DFT results

Within rev-vdW-DF2, WOF3 on the Si-terminated tetragonal WSi2(112) surface at an initial O coverage of 12.9 atoms/nm² (supercell area of 1.24 nm²) (remark: the surface itself rearranges; the layer rearranges into a higher form than its reference, and a lower one may exist; may include a further rebuilding of the surface) is found to have a shortest bond from adsorbate W to surface Si of 2.55 Å, a shortest bond from adsorbate W to surface W of 2.58 Å, a shortest bond from adsorbate F to surface Si of 1.68 Å, a shortest bond from adsorbate O to surface Si of 1.69 Å, a longest W-F bond length within the adsorbate of 2.36 Å and a W-O bond length within the adsorbate of 2.18 Å.